Simulation summary

| Crystal | Case | Functional | Remark | Result |
|---|---|---|---|---|
| bare Cu(111) surface | C atom (in C6H6N; bonded to H and 2 C, and to Cu of the surface) of the adsorbed product of the step aniline → NHPh* + H* (aniline dissociates at a bond to H), surface concentration Γ = 1.14 nm⁻² | RPBE ΔSCF on r²SCAN+rVV10 geometries | not checked against measurements; the product may have lower forms | core-level C 1s binding-energy shift (relative to C bonded to H and 2 C in gaseous aniline, C-C 1.39 to 1.40 Å, after adding the adsorbate-free surface's work function) -0.91 eV |
| OSiMe3- and OH-terminated amorphous SiO2 (2.1 and 2.1 per nm², respectively) | C atom (in C3H6O; bonded to O and 2 C, and to C of the surface) of reacted acetone (turned into C4H9O (with CH3 from the slab, on Si)), surface concentration Γ = 0.69 nm⁻² | PBEsol ΔSCF on r²SCAN+rVV10 geometries | not checked against measurements; one small patch, and a learned potential made the glass; the surface is metastable, as it has a lower form; other products may be lower | core-level C 1s binding-energy shift (relative to C bonded to O and 2 C in gaseous acetone) -2.24 eV |
| fluorinated monoclinic HfO2(-111), with 18.3 F per nm² | C atom (bonded to O and 2 C) of intact adsorbed acetone, coverage 0.76 per nm² | PBEsol ΔSCF on r²SCAN+rVV10 geometries | not checked against measurements; the surface is metastable, as it has a lower form; a bond of the surface opens; less sure, as electrons probably drifted into a level that the hole pulls down | core-level C 1s binding-energy shift (relative to C bonded to O and 2 C in gaseous acetone) 1.20 eV |
| amorphous Al2O3 bearing 7.2 fluorine atoms per square nanometer | C atom (bonded to H, O and 2 C) of intact adsorbed AlMe2(OiPr), surface concentration Γ = 0.90 nm⁻² | r²SCAN ΔSCF on r²SCAN+rVV10 geometries | not checked against measurements; one small patch, and a learned potential made the glass; the surface is metastable, as it has a lower form; a bond of the surface opens | ΔBE(C 1s) vs. C bonded to H, O and 2 C in AlMe2(OiPr)(g) 0.84 eV; initial-state part of the C 1s shift (relative to C bonded to H, O and 2 C in gaseous AlMe2(OiPr)) 1.62 eV; ΔBE_fs(C 1s) relative to C bonded to H, O and 2 C in gas-phase AlMe2(OiPr) -0.78 eV |
| SiO2 on the {0001} faces of 4H-SiC (structural model 4) | C atom (bonded to 1 C at 1.64 Å and 3 Si at 1.90 to 1.92 Å; 3.2 Å from the defect's centre; 1.3 Å into the 4H-SiC from the interface at the Si face (0001) of 4H-SiC) at a regular C-C bond with added 2 H (charge +2; 0.1 Å into the 4H-SiC from the interface at the Si face (0001) of 4H-SiC) in a stack | r²SCAN ΔSCF on HSE06 geometries | atoms' shifts narrowly missed their lab check; one small model of the interface; a bond of the stack has broken; the named bond stays whole, and another breaks | ΔE_B(C 1s) relative to the same atom in the defect-free system 0.79 eV |
| β-Si3N4(0001) with 6.0 F and 6.0 NH per nm² | C atom (in CH3; bonded to 3 H, and to Si of the surface) of reacted AlMe2(OiPr) (split into C4H10AlFO (with F from the slab, on F) and CH3 (on Si)), surface concentration Γ = 0.67 nm⁻² | PBEsol ΔSCF on r²SCAN+rVV10 geometries | not checked against measurements; other products may be lower | ΔBE(C 1s) vs. C bonded to 3 H and Al in AlMe2(OiPr)(g) -0.46 eV |
| hydroxylated monoclinic ZrO2 (-111) facet with 4.5 μ-OH groups per nm² | C atom (bonded to H and 2 C; one of 5 alike) of intact adsorbed benzaldehyde, surface concentration Γ = 0.75 nm⁻² | HSE06 ΔSCF on r²SCAN+rVV10 geometries | not checked against measurements; a bond of the surface opens | core-level C 1s binding-energy shift (relative to C bonded to H and 2 C in gaseous benzaldehyde, a mean over 5 such atoms) -1.19 eV |
| clean MgO(100) | C atom (in C4F5; bonded to 2 F and C) of reacted hexafluorobutadiene (split into C4F5 (on Mg and O) and F (on Mg)), surface concentration Γ = 0.71 nm⁻² | r²SCAN ΔSCF on r²SCAN+rVV10 geometries | not checked against measurements; other products may be lower; less sure, as electrons probably drifted into a level that the hole pulls down | chemical shift ΔE_b of the carbon 1s binding energy relative to carbon bonded to 2 fluorine atoms and to carbon in C4F6 vapour -1.67 eV; C 1s final-state shift vs. C with 2 F and one C as nearest neighbors in C4F6 vapor -0.88 eV |
| clean GaN(10-10) | C atom (in C2H6N; bonded to 3 H and N; one of 2 alike) of reacted SiH(NMe2)3 (split into C4H13N2Si (on Ga and N) and C2H6N (on Ga)), surface concentration Γ = 1.01 nm⁻² | r²SCAN ΔSCF on r²SCAN+rVV10 geometries | not checked against measurements; other products may be lower | C 1s core-level shift relative to C bonded to 3 H and N in gas-phase SiH(NMe2)3 -0.99 eV; initial-state C 1s binding-energy shift vs. C bound to 3 H and N in gas-phase tris(dimethylamino)silane (TDMAS) 0.50 eV; screening part of the carbon 1s chemical shift, ref. C bound to 3 H and N in gaseous 3DMAS -1.49 eV |
| bare W(110) surface | C atom (bonded to 2 H and 2 C; one of 2 alike) of intact adsorbed trimethyl(pyrrolidino)silane, surface concentration Γ = 0.88 nm⁻² | r²SCAN ΔSCF on r²SCAN+rVV10 geometries | not checked against measurements | core-level C 1s binding-energy shift (relative to C bonded to 2 H and 2 C in gaseous SiMe3(NC4H8), after adding the adsorbate-free surface's work function) 0.01 eV; initial-state part of the C 1s shift (relative to C bonded to 2 H and 2 C in gaseous SiMe3(NC4H8), after adding the adsorbate-free surface's work function) 1.81 eV; final-state (screening) part of the C 1s shift (relative to C bonded to 2 H and 2 C in gaseous SiMe3(NC4H8), after adding the adsorbate-free surface's work function) -1.80 eV |
| AlN(0001) with H2O adsorbed on a quarter of the first-layer Al atoms and OH on all the others | C atom (in C2H3O2; bonded to 2 O and C) of reacted acetic acid (split into C2H3O2 (on Al) and H (on O)), surface concentration Γ = 1.00 nm⁻² | r²SCAN ΔSCF on r²SCAN+rVV10 geometries | not checked against measurements; the slab has an unscreened polarization field; the surface is metastable, as it has a lower form; other products may be lower; less sure, as electrons probably drifted into a level that the hole pulls down | chemical shift ΔE_b of the carbon 1s binding energy relative to carbon bonded to 2 oxygen atoms and to carbon in AcOH vapour -1.26 eV; C 1s final-state shift vs. C with 2 O and one C as nearest neighbors in AcOH vapor -1.72 eV |
| bare Mo(110) surface | C atom (bonded to H, O and 2 C; one of 4 alike) of intact adsorbed Hf(OiPr)4, surface concentration Γ = 0.65 nm⁻² | r²SCAN ΔSCF on r²SCAN+rVV10 geometries | not checked against measurements | core-level C 1s binding-energy shift (relative to C bonded to H, O and 2 C in gaseous Hf(OiPr)4, after adding the adsorbate-free surface's work function) -0.75 eV; initial-state part of the C 1s shift (relative to C bonded to H, O and 2 C in gaseous Hf(OiPr)4, after adding the adsorbate-free surface's work function) 1.49 eV; final-state (screening) part of the C 1s shift (relative to C bonded to H, O and 2 C in gaseous Hf(OiPr)4, after adding the adsorbate-free surface's work function) -2.24 eV |